DFT results

Al4 Co2 Ta1 Ti1 in #99, Zn at the Al position (Zn$_{\mathrm{Al}}$) (next to 4 Co and 4 Ti), 25% Zn substitution by WC => density of states within about 0.4 eV of the Fermi energy 0.730 states/eV per atom
Ga7P3Sb4 in Cm, neutral P vacancy (site 3 of 3), 42-atom cell, from the pure elements by PET-MAD-S 1.6 (machine-learned potential) => energy of formation 2.48 eV